FeNiGeSi (space group #4)
functional: PET-OMat-S (machine-learned potential)
volume: 11.9 Å³/atom

SbVS4 (space group #194), spins ferromagnetic
functional: PBE+D3(BJ)
volume: 19.3 Å³/atom